First-principles data

Q: What does DFT-HSE06 give for a sheet of WMoS4 (+2% biaxial strain in its plane)?
A: The electron affinity χ is 4.47 eV.